Simulation summary

[Ge(C3H4O3)(OH)2(H2O)]⁰(aq), trigonal bipyramidal, singlet, ligand bound by 1 alcohol O and 1 carboxyl O; ligand, in any protonation state: L-lactate by ωB97M-V/SMD//B3LYP-D4 with no outer waters → intrinsic atomic orbital charge on Ge 1.75 e, intrinsic atomic orbital charge on the L-lactate ligand -1.09 e, mean intrinsic atomic orbital charge per hydroxide ligand -0.45 e, intrinsic atomic orbital charge on the water ligand 0.24 e, intrinsic atomic orbital charge on the most positive H 0.454 e
aqueous [GeCl3(OH)3]²⁻, octahedral, singlet by ωB97M-V/SMD//B3LYP-D4 with no outer waters → intrinsic atomic orbital charge on Ge 1.36 e, mean intrinsic atomic orbital charge per Cl ligand -0.57 e, mean intrinsic atomic orbital charge per hydroxide ligand -0.55 e, intrinsic atomic orbital charge on the most positive H 0.380 e
[GeF5(H2O)]− in water, geometry: octahedral, multiplicity: 1 by ωB97M-V/SMD//B3LYP-D4 with no outer waters → intrinsic atomic orbital charge on Ge 1.90 e, mean intrinsic atomic orbital charge per F ligand -0.63 e, intrinsic atomic orbital charge on the water ligand 0.23 e, intrinsic atomic orbital charge on the most positive H 0.449 e
[GeF(OH)5]2− in water, geometry: octahedral, multiplicity: 1 by ωB97M-V/SMD//B3LYP-D4 with no outer waters → intrinsic atomic orbital charge on Ge 1.68 e, intrinsic atomic orbital charge on the F ligand -0.69 e, mean intrinsic atomic orbital charge per hydroxide ligand -0.60 e, intrinsic atomic orbital charge on the most positive H 0.373 e